First-principles data

Formula, Space group, Case, Theory, Remark, Result
reaction Ti(CH3)2Cp2* → Ti(CH3)Cp2* + CH3* on Si-terminated C54-TiSi2(111) precovered with 8.8 Cl per nm², -, 1.82 nm² cell, RPBE//rev-vdW-DF2, "the surface itself rearranges; the layer rearranges into a lower form than its reference; the barrier may be far too high, as the path may not begin at the reactant's lowest pose; counts from the reactant's rearranged layer; the top may be too high, as its layer is in a higher form than the reactant's; may include a further rebuilding of the surface; no saddle, and the path may rise further; the reactant is unbound in this method, so this means little", energy of the proposed path's top above the adsorbed reactant 0.93 eV
wurtzite GaN, P6_3mc, "arsenic-on-nitrogen substitution adjacent to a hydrogen interstitial defect, charge 0, spin 1/2, about Cs symmetry, nucleus: N with 4 Ga at 1.94 to 1.95 Å, 4.82 Å from the atom with the most spin, mean of 2 alike", HSE06, this charge is never the stable one, principal ¹⁴N hyperfine value (smallest in size) 3.07 MHz; principal ¹⁴N hyperfine value (middle in size) 3.08 MHz; principal ¹⁴N hyperfine value (largest in size) 3.65 MHz; core-polarization part of the isotropic ¹⁴N hyperfine coupling -0.12 MHz
quartz (SiO2), P3_221, "nitrogen-on-oxygen substitution adjacent to a fluorine interstitial defect, net spin 1 μB at charge -1 and 0 μB at charge -2", HSE06, it has rearranged away from the named sites; the pair isn't bound at some charges, transition level above valence band (-1/-2) 4.76 eV; transition level below conduction band (-1/-2) 3.06 eV
gas-phase dissociative ionization e⁻ + Sb(NEtMe)2(OH) → Sb(NEtMe)(OH) + NEtMe⁺ (rearranged) + 2 e⁻, -, -, ωB97M-V//ωB97X-D3(BJ), not checked against measurements, thermochemical threshold energy at 0 K 7.60 eV
"InGaZnO4 (amorphous, initially bare) after HBr adsorption to a surface coverage of 12.0 per square nanometer", -, 1.16 nm² cell, r2SCAN+rVV10, "a rebuilt layer, which a real surface needn't reach; one patch of a glass that a learned potential made", mean Bader charge (added H bonded to 1 O) 0.62 e; mean H-O bond length (added H bonded to 1 O) 0.985 Å
ZB GaAs, -, "migration of the sulfur interstitial, path: the lowest for long-range travel, charge 0", HSE06, the same calculation in r2SCAN missed its lab check, lowest principal value of the saddle's elastic dipole less the ground state's orientation average (positive if it expands the crystal) -5.3 eV; middle principal value of the saddle's elastic dipole less the ground state's orientation average (positive if it expands the crystal) 4.0 eV; highest principal value of the saddle's elastic dipole less the ground state's orientation average (positive if it expands the crystal) 5.7 eV
amorphous indium gallium zinc oxide with an atomic ratio of In:Ga:Zn = 1:2:1, -, "Ga atom (bonded to 5 O; 4.00 Å from the defect) at an O vacancy with one H 2.4 Å away (charge -1; as H on metal; the missing O was bonded to 3 Ga; the metals nearest to the vacant site are Ga at 1.4 Å, Zn at 2.0 Å, Ga at 2.3 Å, Zn at 3.0 Å and Ga at 3.2 Å)", LAK on r2SCAN geometries, "such values missed their lab check; a learned potential made the glass; metals trap two of the electrons, and in HSE06 such forms are almost never as stable as charge +1", quadrupole coupling C_Q of ⁷¹Ga -27.0 MHz
monolayer In2S2Se in the α-In2Se3 structure with atomic sequence S–In–S–In–Se from bottom to top, -, "the polar form is the one with its fourfold metal below, uniform polarization reversal at fixed lattice", HSE06 on r2SCAN+rVV10 geometries, not checked against measurements; not at this method's own saddle, switching barrier (from the polar form) 78.52 meV per 5-atom cell
gaseous SnMe2(OMe), -, name: methoxodimethyltin, binary-encounter-Bethe (BEB) theory on G0W0 levels//ωB97X-D3(BJ), not checked against measurements, total electron-impact ionization cross section at 50 eV 15.2 Å²; total electron-impact ionization cross section at 70 eV 15.9 Å²; total electron-impact ionization cross section at 100 eV 15.2 Å²; total electron-impact ionization cross section at 200 eV 11.9 Å²; total electron-impact ionization cross section at 500 eV 6.88 Å²; total electron-impact ionization cross section at 1000 eV 4.14 Å²
"indium gallium oxide (amorphous, 1 In per 2 Ga)", -, "Ga atom (bonded to 4 O; 3.01 Å from the defect) at interstitial H (charge -1; as H on metal; nearest metals Ga at 1.6 Å, Ga at 2.0 Å, Ga at 2.9 Å, Ga at 3.0 Å and In at 3.1 Å)", r2SCAN, "not checked against measurements; a learned potential made the glass; usually not the lowest form at this charge; without the cell's charged background, about 0.2 eV higher per unit of positive charge; with the core hole its sign may differ", initial-state Ga 1s binding-energy shift (relative to its element's mean in the defect-free film) -0.66 eV; initial-state Ga 1s binding-energy shift (relative to the same atom without the defect) -0.01 eV
o-ZrO2 (Pca2_1) anion-doped with Se on 3.12% of the anion sublattice, -, "stress-free, Zr32O62Se2 cell, single domain, axis 1 the long one and 3 along the polarization as counted from fluorite", r2SCAN, not checked against measurements, "piezoelectric constant d33 -2.4 pm/V; piezoelectric constant d31 -1.8 pm/V; piezoelectric constant d32 -6.0 pm/V; piezoelectric constant d15 -3.7 pm/V; piezoelectric constant d24 11.7 pm/V; piezoelectric constant d33,f of a clamped film (along c) -5.05 pm/V"
clean Al(111) surface, -, "surface Al atom (bonded to 9 Al, and to Zr of the adsorbate; 0.1 Å above the adsorbate-free surface's top heavy atom; one of 2 alike) beside intact adsorbed Zr(NMe2)4, coverage 0.91 per nm²", r2SCAN on r2SCAN+rVV10 geometries, -, "Bader charge of Al (ground state) -0.23 e; Bader charge of Al (with the core hole, counting its charge) -1.58 e"
H-terminated Ge(100)-(2×1) (one H per dimer atom), -, "etch step (*Ge)2(*GeH)GeF + HF(g) + NH3(g) → (*Ge)2GeF2 + *GeH2 + NH3(g) (HF breaking the Ge-Ge dimer bond, with NH3 as the proton's relay), 1.28 nm² cell", transition-state theory on RPBE//r2SCAN+rVV10, r2SCAN+rVV10 missed its lab check on barriers, "log10 of the rate constant of crossing the barrier in s⁻¹ (from the adsorbed state, 25 °C) -2.1; log10 of the rate constant of crossing the barrier in s⁻¹ (from the adsorbed state, 250 °C) 4.4"
"Au(111) slab, initially bare, with O surface coverage of 4.6 atoms per square nanometre", -, "reaction O(g) → O(surface), 0.87 nm² cell", rev-vdW-DF2//r2SCAN+rVV10, "r2SCAN+rVV10 missed its lab check; a rebuilt layer, which a real surface needn't reach", mean reaction energy (from zero up to this coverage) -3.17 eV
MoC, P-6m2, "indium-on-molybdenum substitution, rich limits set by the pure elements or spontaneous vacancies, ignoring other compounds", optB86b-vdW on r2SCAN geometries, not checked against measurements, "solution energy (Mo-rich, In from bulk In) 5.23 eV; solution energy (C-rich, In from bulk In) 4.78 eV"
"α-Al2O3 (0001) (hydroxylated, bridging OH: 15.3 nm⁻²)", -, "surface O atom (bonded to H and 2 Al, and to V of the adsorbate; donating 2 H bonds to O; level with the adsorbate-free surface's top heavy atom; one of 2 alike) beside the adsorbed product of the step O-H* + VOCl3 → O-VOCl2* + HCl, coverage 0.73 per nm²", r2SCAN+rVV10, the product may have lower forms, bond length O-H 0.98 Å; shortest bond length O-Al 1.85 Å; longest bond length O-Al 1.95 Å; bond length O-V (to the adsorbate) 2.31 Å; shortest hydrogen-bond length from H to its acceptor (donated to O) 2.05 Å
"intermediate in the aqueous cleavage of the Si-C bond of SiF3-C≡CH (a cluster model of a low-k film, as made or after a plasma) by acid hydrolysis with H3O⁺", -, "3 further explicit waters, etchant at 1 mol/L, associative path; at this point: adduct", ωB97M-V/SMD//B3LYP-D4, -, Si-C Wiberg bond order (bond to the leaving group) 0.73; intrinsic atomic orbital charge on the central Si 1.93 e; intrinsic atomic orbital charge on the leaving C -0.49 e; Si-O Wiberg bond order (new bond) 0.66
VC, Fm-3m, F at a vacancy trap on the C sublattice, RPBE on rescaled r2SCAN geometries, "not checked against measurements; run without spin, though r2SCAN would give the crystal moments", log10 of the vacancies per host atom needed to trap half of the F (100 °C) -29.9; log10 of the vacancies per host atom needed to trap half of the F (400 °C) -16.4; log10 of the vacancies per host atom needed to trap half of the F (800 °C) -10.1
oxidative addition reaction IrCl(CO)2 + CH3CH2I → Ir(C2H5)ClI(CO)2 in the gas phase, -, -, ωB97M-V//ωB97X-D3(BJ), -, Eckart tunneling factor at the highest transition state (100 °C) 1.1; Eckart tunneling factor at the highest transition state (200 °C) 1; Eckart tunneling factor at the highest transition state (300 °C) 1; Eckart tunneling factor at the highest transition state (400 °C) 1
hydrogen interstitial defect in amorphous In-Sn-Zn oxide of metal composition In:Sn:Zn = 4:1:1, -, 150-atom sample no. 3, r2SCAN, a learned potential made the glass; not checked against measurements, "mean energy over all O sites, relative to the most stable form found (charge +1) 0.84 eV; standard deviation of the energy over all O sites (charge +1) 0.42 eV"
"indium gallium oxide (amorphous, 3 In per 1 Ga)", -, "O atom (bonded to 2 In and 1 Ga at 1.85 to 2.13 Å) (the higher in coupling of 2 such), defect-free, quenched sample 6", r2SCAN, such values missed their lab check; a learned potential made the glass, quadrupole coupling C_Q of ¹⁷O 5.27 MHz; field-gradient asymmetry η 0.43
CH3OH* → CH2OH* + H* on Mo(321) precovered with 9.0 CO/nm², -, 1.11 nm² cell, harmonic transition-state theory on optB88-vdW//rev-vdW-DF2, the same calculation in rev-vdW-DF2 missed its lab check on clean surfaces' barriers; the layer has a lower arrangement that the search missed; the search may have missed a lower arrangement of the layer; any barrier to entering the layer is left out, "log10 of the reaction probability per collision from the gas (300 °C, if the layer doesn't block it) -6.4"
uncoated rutile-phase SnO2(110), -, "ordered monolayer of the phosphonic acid C12H11O3P (R-PO(OH)2 → RPO3H* + H*, R = biphenyl-4-yl, H* on a surface anion), 4.66 molecules per nm², 2 per cell", rev-vdW-DF2, "this kind of calculation missed its lab check; sensitive to the slab's thickness; such changes were mostly too negative; not every molecule is bonded to the surface; protons moved, so the layer isn't quite the equation's product", "change in work function on coating (the step in the vacuum level, with no band bending) -2.57 eV"
reaction Ni(CH2CHCH2)(Cp)* → Ni(CH2CHCH)(Cp)* + H* on Ni-terminated δ-Ni2Si(100) (axes b < a < c) precovered with 7.6 H per nm², -, 1.05 nm² cell, harmonic transition-state theory on optB88-vdW//rev-vdW-DF2, "the same calculation in rev-vdW-DF2 missed its lab check on clean surfaces' barriers; the barrier may be too high, as the path starts above the reactants' lowest state; the layer rearranges into a higher form than its reference, and a lower one may exist; may be too fast, as any rise to the separated fragments isn't counted", "log10 of the reaction probability per collision from the gas (300 °C, if the layer doesn't block it) -0.1"